Simulation summary

With r2SCAN+rVV10, we obtain for P substituting for Li in LiLa2FeO6 (R-3) (1 in 4) (remark: not the ground state) a M_tot per cell of 14 Bohr magnetons and a maximum site-projected spin moment of 3.118 Bohr magnetons.
With r2SCAN meta-GGA, we obtain for a (110)-oriented surface of monoclinic S₂Sc₃Se₂ (C2/m, #12) (7.0 Å film) a surface energy σ of 0.86 J m⁻².
Calculations on a neutral scandium-on-silver antisite defect in cubic AgIrScZr (F4̄3m, #216) (32-atom cell) with r2SCAN meta-GGA yield an average nearest-neighbor outward relaxation at the defect site of 0.051 angstrom and a largest displacement of a host atom of 0.081 angstrom.
With r2SCAN meta-GGA, we obtain for a (100)-oriented surface of tetragonal BaLaNiO₆Ru (I4̄, #82) (11.1 Å film) a maximum site-projected spin moment of 1.762 Bohr magnetons.
Calculations on orthorhombic BiPd₂Sr (Pmmn, #59) with r2SCAN meta-GGA yield a DOS within ~0.4 eV of E_F of 0.466 states/eV per atom.
Calculations on the (110) surface of CaPtP (Pmc21) (7.7 Å film) with HISS yield an electron affinity χ of 3.23 eV.
With r2SCAN meta-GGA, we obtain for a neutral Ga vacancy in SrGa2Se2Te2 (Cccm) (28-atom cell) (remark: doubtful: the moment doesn't fit the electron count, so bands are partly filled on this k-mesh) a computed width of the largest electronic gap close to E_F of 1.394 eV and a computed E_LUMO − E_HOMO of 0.000 eV.
Calculations on tetragonal Al₂SeSi (I4̄2d, #122) with r2SCAN+D3(BJ) (remark: doubtful: it includes the strain energy of another functional's geometry) yield an E_f of -0.34 eV per atom.
With DFT (PBEsol), we obtain for monoclinic AsGa₃InP₃ (Pm, #6) a transverse acoustic velocity v_T in polycrystalline form of 3.053 km s⁻¹ and a θ_D from elastic constants of 360.8 K.
Calculations on silver substituting for gold in trigonal Au₃FrSe₂ (P3̄m1, #164) (1 in 18) with vdW-DF2 (remark: doubtful: it relaxed to a cell whose proportions differ from the given one's by over 8%) yield a ΔE_sub of 0.06 eV.
With r2SCAN meta-GGA, we obtain for a (110)-oriented surface of orthorhombic CsRbTe₃ (Cmc2₁, #36) (6.8 Å film) a computed min. direct gap of 1.398 eV.
With DFT-LDA, we obtain for the (110) surface of VNi5 (C2/m) (12.5 Å film) a WF of 4.68 eV.
With r2SCAN meta-GGA, we obtain for a (100)-oriented surface of monoclinic AcHO₂ (P2₁/m, #11) (13.0 Å film) a surface energy σ of 0.55 J m⁻².
With r2SCAN meta-GGA, we obtain for gallium substituting for indium in fluorite-type In₂Pt (6.25% Ga) a DOS within ~0.4 eV of E_F of 0.401 states/eV per atom.
With DFT (PBEsol), we obtain for a neutral molybdenum-on-niobium antisite defect in tetragonal Mo₂NbW₅ (I4/mmm, #139) (32-atom cell, from the pure elements) an E_f of 0.25 eV.
Calculations on a sheet of Sn2Se3Te (Pmn21) (1 layer) with HSE06+D3(BJ) yield a cleavage energy E_cl of 0.55 J m⁻².
With r2SCAN meta-GGA, we obtain for BaCu3S3 (R-3) an a-axis lattice constant of 6.704 angstrom and a cell parameter along the c axis of 22.08 angstrom.
With r2SCAN meta-GGA, we obtain for a neutral cadmium monovacancy (next to 1 S and 3 Se) in trigonal Cd₂S₂SeZn (P3m1, #156) (24-atom cell) an average nearest-neighbor outward relaxation at the defect site of -0.229 angstrom and a largest displacement of a host atom of 0.252 angstrom.
With PET-MAD-S 1.6 (machine-learned potential), we obtain for tetragonal Bi₄PdRh (P4/mmm, #123) (remark: without LO-TO splitting) a highest Γ-point phonon frequency of 126 1/cm.
Calculations on aluminum substituting for cobalt in tetragonal CoRhTa₄ (P4/mcc, #124) (1 in 4) with MS-PBEl yield a DOS within ~0.4 eV of E_F of 0.869 states/eV per atom.
With HSE06 hybrid DFT, we obtain for monoclinic K₂Sn₃Te₅ (C2/m, #12) an a-axis lattice constant of 16.82 angstrom, a unit-cell edge length b of 4.505 angstrom, a cell parameter along the c axis of 11.94 angstrom, a ρ of 4.686 g/cm3, a ⟨d_NN⟩ of 3.047 angstrom and a β angle of the conventional unit cell of 122.8 degrees.
Calculations on the (010) surface of Sr5CaO6 (C2/m) (10.8 Å film) with rigid-ion Morse (force field) yield a surface energy σ of 1.08 J m⁻².
Calculations on monoclinic Bi₄SeTe₅ (C2/m, #12) with DFT (PBEsol) yield a shortest nearest-neighbor distance of 2.891 angstrom.
Calculations on a neutral manganese-on-tellurium antisite defect (6-fold site) in orthorhombic BaCaMnTe₃ (Cmcm, #63) (36-atom cell) with DFT (PBEsol) (remark: not the ground state) yield a M_tot per cell of 33 Bohr magnetons and a maximum site-projected spin moment of 4.194 Bohr magnetons.